Computed values

At the PBEsol level, a (010) slab of monoclinic ordered Mg0.5Zn0.5O [#8] (4.9 Å film) shows an electron affinity of 3.51 eV.